Ba-W co-doped m-Hf₀.₅Zr₀.₅O₂ (P21/c), 3.12 cat% Ba and 3.12 cat% W (fully relaxed Hf₁₅Zr₁₅BaWO₆₄ supercell, one special quasi-random structure) was studied in DFT (r2SCAN) (remark: not checked against measurements), where its direction-averaged optical permittivity equals 4.79.
The reaction Si-O + H2 → Si-H + H-O of one molecule with one Si-O bond in La₂Si₂O₇ in the amorphous state (one typical bond, r(Si–O) = 1.61 Å, CN(attacked Si) = 4 O, CN(leaving O) = 1 Si + 2 La, θ at O = 100°, 143° relative to the bond) was studied in r²SCAN+rVV10 (remark: not checked against measurements; a learned potential made the glass; the search is unsure in glasses with a metal), where its reactant complex energy with respect to the isolated molecule and the empty glass equals 0.71 eV.
Within r²SCAN on HSE06 geometries, a complex of a hafnium-for-germanium substitution and the oxygen vacancy in α-quartz germanium oxide (charge +1, spin 1/2, about C1 symmetry, nucleus: O with 2 Ge at 1.74 to 1.78 Å, 1.78 Å from the atom with the most spin) (remark: this charge is never the stable one; in a test radical the isotropic part was over 25% off the all-electron value) is found to have an isotropic hyperfine interaction with the oxygen-17 nucleus of -33.2 MHz and an A_dip(¹⁷O) (A∥ = A_iso + 2A_dip) of -22.6 MHz.
The band of the torsion of CH3 bonded to three Ru (mixed with the rock of CH3 bonded to three Ru; one mode per cell) at the reacting site after the step InMe3 → InMe2* + Me* on clean (0001) surface of ruthenium (cell area 1.0 nm²) was studied in DFT (PBEsol) (remark: not checked against measurements; the product may have lower forms), where its IR band intensity per simulation cell (electric field along the surface normal) equals 0.0 km/mol.
In at the Σ13 (510)[001] symmetric tilt grain boundary in bcc Mo (one solute atom per 0.76 nm²) was studied in DFT (r2SCAN) (remark: not checked against measurements), where its surface binding energy of the solute relative to a substitutional site in bulk Mo, negative for binding, at the most stable site on either fracture surface equals -2.85 eV.
the reaction Ni(tmeda)Cl2(g) + 3 SiH4(g) → NiSi2(s) + tmeda(g) + SiCl2(g) + 6 H2(g) (tmeda: tetramethylethylenediamine) was studied in optB88-vdW//rev-vdW-DF2 (remark: this method missed its lab check, putting depositions too far uphill), where its electronic energy change of the reaction, ΔE equals -0.53 eV, its Gibbs free energy of reaction at 200 °C and 1 bar partial pressure of each gas equals -3.24 eV, its Gibbs free energy of reaction at 300 °C and 1 bar partial pressure of each gas equals -3.74 eV and its Gibbs free energy of reaction at 400 °C and 1 bar partial pressure of each gas equals -4.25 eV.
Within hybrid DFT (HSE06), a complex of an aluminum-for-gallium substitution and a manganese-for-gallium substitution in α-gallium(III) nitride (charge -1, spin 5/2, about C1 symmetry, nucleus: Ga with 4 N at 1.90 to 1.96 Å, 3.2 Å from the atom with the most spin, mean of 2 alike) (remark: the isotropic part lacks core polarization) is found to have an A_iso(⁶⁹Ga) of 8.56 MHz and an anisotropic part (A∥ − a_iso)/2 of the ⁶⁹Ga hyperfine interaction of 0.56 MHz.
InSb (F-43m) with Ge on 3.12% of the Sb sites (4.5×10²⁰ cm⁻³) (periodic array of neutral dopants, at the undoped r2SCAN+rVV10 lattice, site symmetry -43m) was studied in DFT (r2SCAN) (remark: not checked against measurements), where its avg. NN bond length at the Ge atom equals 2.631 Å, its off-centre displacement of germanium equals 0.00 Å and its mean bond distance between the atom to be replaced and its first neighbours in the perfect host crystal equals 2.824 Å.
An O atom (bonded to 3 Ga; 3.00 Å from the defect) at interstitial H (charge -1; as a hydroxyl; nearest metals Ga at 2.6 Å, In at 2.7 Å, Ga at 2.8 Å, Ga at 2.9 Å and Ga at 3.2 Å) in amorphous In-Ga oxide (In:Ga = 1:5) was studied in DFT (r2SCAN) (remark: such values missed their lab check; a learned potential made the glass; metals trap two of the electrons, and in HSE06 such forms are almost never as stable as charge +1; includes a lasting rearrangement of the glass), where its NQCC C_Q for ¹⁷O equals 4.79 MHz and its electric-field-gradient (EFG) asymmetry η equals 0.82.
Within ωB97X-D3(BJ), an intermediate of the gas-phase ligand exchange Rh(Me-amd)(CO)2 + AlCl3 → RhCl(CO)2 + Al(Me-amd)Cl2 (singlet, with both the old and the new bonds; Me-amd: N,N'-dimethylacetamidinate) is found to have an Al–N separation for the bond created by the reaction of 1.87 Å and a Mayer bond order of the new Al–N bond made by the reaction of 0.81.
Within DFT (r2SCAN), Si dangling-bond defect backed by Ge, O and Si, one each, near the interface of HfO₂/SiO₂ on Si₀.₅Ge₀.₅(001) strained to Si (0.4 Å into the Si0.5Ge0.5 from interface 4, the lower (001) face of Si0.5Ge0.5 against SiO2, total charge 0, reaction: Si• + H2O → Si-OH + H) (remark: one path at one site in one model; the released atom ends up bonded, not free; not checked against measurements) is found to have an IS energy referenced to the separated reactants, neutral dangling bond and gas-phase H₂O of -1.38 eV and a relative energy of the final state (zero: separated neutral dangling bond and H₂O gas molecule) of -1.61 eV.
the aqueous equilibrium [TiO(H2O)5]²⁺ + C6H5NO2 ⇌ [TiO(C6H5NO2)(H2O)4]²⁺ + H2O (ligand, in any protonation state: picolinate) was studied in ωB97M-V/SMD//B3LYP-D4 with no outer waters (remark: not checked against measurements, and ωB97M-V/SMD's mean absolute error on binding constants is 9.3 log units), where its decimal logarithm of the equilibrium constant K at 25 °C equals 3.9 and its standard molar Gibbs energy of reaction at 25 °C equals -22.3 kJ/mol.
Within LC-ωPBE-D3(BJ)/SMD//B3LYP-D4, H₃O⁺-mediated hydrolysis of the Si–C bond of the SiC or SiCO model cluster SiF₃-CH₂Si(OH)₃ in water (3 added explicit waters, c(etchant) = 1 mol/L, along the associative path) (remark: this method missed its lab check; probably too high, as the hydronium must stay beside the bond) is found to have a Gibbs energy change ΔG for forming the prereaction complex from the separated reactants at 25 °C of 35.0 kJ/mol, a G_rel of the Si–O bond-forming, H-transfer transition state TS1 (25 °C, zero at separated reactants) of 111.7 kJ/mol, a Gibbs energy of the addition intermediate at 25 °C measured from the isolated reactants of 74.1 kJ/mol, a relative free energy of TS2 at 25 °C (Si-C cleavage and H transfer, separated reactants taken as zero) of 183.7 kJ/mol and a relative free energy of the product complex (PC) at 25 °C, with the sum of the isolated reactants set to zero of -29.2 kJ/mol.
Within rev-vdW-DF2, the Al(CH₃)₂Cl + NiCl₂ → Al(CH₃)₂Cl₂ + NiCl reaction with all species adsorbed on Al-terminated Ni₂Al₃(101̄1) (remark: a lower path, on which other bonds change too, may exist) is found to have a d(Ni–Cl) at the transition state for the bond being cleaved of 3.07 Å, an aluminum-chlorine distance in the activated complex (bond being formed) of 3.38 Å, an imaginary frequency of the transition state (magnitude, rigid slab) of 55 cm^-1, a net charge on the adsorbate at the saddle point (Bader partitioning) of -3.11 e and a ZPE(TS) − ZPE(reactant state) of 0.01 eV.
Within ωB97M-V/SMD//B3LYP-D4, the third transition state of the Si-Ge bond rupture mechanism in the wet etching of SiGe by aqueous NH₂O⁻ (cluster model SiH₂(OH)-GeH₃) (3 further explicit waters, etchant at 1 mol/L, associative path; at this point: H transfer) is found to have an IAO charge on the central Si atom of 1.34 e and an IAO charge on the leaving Ge of -0.10 e.
Within HSE06 ΔSCF on r²SCAN+rVV10 geometries, a surface O atom (bonded to Si; accepting an H bond from F; 0.1 Å above the adsorbate-free surface's top heavy atom) beside reacted atomic F (turned into HF (with H from the slab, with no bond to the surface)) on α-cristobalite SiO2(101) with 4.9 single silanols per nm² (coverage 0.61 per nm²) (remark: its lab check passed, but had no case like this; other products may be lower; less sure, as electrons probably drifted into a level that the hole pulls down; about the mean of a spin-split line) is found to have an O 1s binding energy (referenced to the vacuum level of the adsorbate-free surface, calibrated to one measured line) of 539.57 eV and an O 1s core-level shift with respect to the substrate line of 1.61 eV.
Within harmonic transition-state theory on optB88-vdW//rev-vdW-DF2, the reaction Ti(cyclo[CCHCHCHCH])* → Ti* + cyclo[CCHCHCHCH]* on Al-terminated γ-TiAl(110) precovered with 15.3 Al per nm² (surface cell area 1.37 nm²) (remark: the same calculation in rev-vdW-DF2 missed its lab check on clean surfaces' barriers; the barrier may be far too high, as the path may not begin at the reactant's lowest pose; only an estimate, as no saddle converged) is found to have a lg(k_rev/s⁻¹) at 300 °C, site-normalised, unit coverages of 11.7.
the gas-phase silylation Rh(hfac)(CO)2 + SiHCl3 → Rh(SiCl3)(CO)2 + Hhfac (Hhfac: hexafluoroacetylacetone (enol), hfac: hexafluoroacetylacetonate) was studied in r²SCAN-D4//ωB97X-D3(BJ) (remark: not checked against measurements; an atom bridges the metal and another atom in the product), where its enthalpy of reaction at 298 K equals 102.8 kJ/mol.
Within DFT (r2SCAN), an In atom (bonded to 5 O; 3.99 Å from the defect) at an O vacancy (charge 0; the missing O was bonded to 4 In; nearest metals In at 2.0 Å, In at 2.2 Å, In at 2.5 Å, In at 2.5 Å and In at 3.4 Å) in In₂O₃ in the amorphous state (remark: not checked against measurements; a learned potential made the glass; it may ionize in a larger cell; with the core hole its sign may differ) is found to have an initial-state chemical shift of the In 1s binding energy from its mean in the defect-free film of -0.18 eV and an initial-state indium 1s core-electron binding energy minus that of the same atom without the defect of 0.05 eV.
V_O point defect at the 180° DW on (010) in o-Hf₀.₅Zr₀.₅O₂ (Pca2_1) (with the tetragonal pattern kept and the polar layers in register, cations ordered in planes that alternate along c, at -1% biaxial strain across the polar axis, charge 0, defect at (0.25, 0.75, 0.25) of the non-polar parent's cell, 3-fold O site, one defect per 53 Å² of wall) was studied in r²SCAN on r²SCAN+rVV10 geometries (remark: not checked against measurements), where its magnitude of the defect energy difference between the two domains equals 0.031 eV.
Within HISS + transition-state theory with r²SCAN prefactors, Cl interstitial in amorphous In-Ga-Zn-O (In:Ga:Zn = 1:3:2) (per-site values, averaged) (remark: a learned potential made the glass; not checked against measurements; a lower hop is often missed; one hop doesn't show how mobile it is) is found to have a log10 k_hop for Cl relocating by its lowest-barrier hop, k in s⁻¹, q = -1, 100 °C of -5.9, a log10 k_hop for Cl relocating by its lowest-barrier hop, k in s⁻¹, q = -1, 250 °C of -0.5 and a log10 k_hop for Cl relocating by its lowest-barrier hop, k in s⁻¹, q = -1, 400 °C of 2.5.
Pt on Ge's site in diamond-cubic Ge (Fd-3m) (at the measured lattice, charge -1, spin 1/2, about Cs symmetry, nucleus: Ge with 4 Ge at 2.44 to 2.45 Å, 4.02 Å from the atom with the most spin, mean of 2 alike) was studied in r²SCAN on HSE06 geometries (remark: sensitive to the k-mesh; rough, as it's sensitive to the k-mesh; the isotropic part lacks core polarization), where its isotropic ⁷³Ge hyperfine constant equals -19.6 MHz and its ⁷³Ge anisotropic hf coupling A_aniso (A∥ = A_iso + 2A_aniso) equals -2.25 MHz.
An O atom (bonded to 1 H at 1.05 Å, 2 Hf at 2.15 Å and 1 In at 2.26 Å; bonded to the added H; 1.7 Å into the amorphous HfO2 from the interface) at Al on In's site with added H (charge +1; 1.0 Å into the amorphous HfO2 from the interface) in a stack of a-HfO₂/a-In₂O₃ stack was studied in hybrid DFT (HSE06) (remark: one small model of the interface), where its ground-state intrinsic atomic orbital charge q_IAO of O equals -0.75 e.
Within DD-PBE0 on HSE06 geometries, Ge on La's site next to Y on La's site in hexagonal La2O3 (P-3m1) (charge 0, spin 1/2, about Cs symmetry, nucleus: La with 7 O at 2.38 to 2.72 Å, 3.91 Å from the atom with the most spin, mean of 2 alike) (remark: this charge is never the stable one) is found to have an atomic spin population (Voronoi partitioning) of 0.004 electrons.